SiCl3 adsorbed on Si-terminated TaSi2(10-12) precovered with 7.9 Si per nm², 1.53 nm² cell; rev-vdW-DF2; minimum Si-Si bond length between adsorbate and surface 2.35 angstrom; maximum Cl-Si bond length within the adsorbate 2.07 angstrom
SiH2CH3 adsorbed on the Si-terminated NbSi2(10-12) surface precovered with 13.7 Si atoms/nm², slab area 1.53 × 10⁻¹⁴ cm² per cell; rev-vdW-DF2 (remark: the layer has a lower arrangement that the search missed); minimum Si-Si bond length between adsorbate and surface 2.36 angstrom; d_C–H of the adsorbed species 1.10 angstrom; d_C–Si of the adsorbed species 1.88 angstrom; d_Si–H of the adsorbed species 1.50 angstrom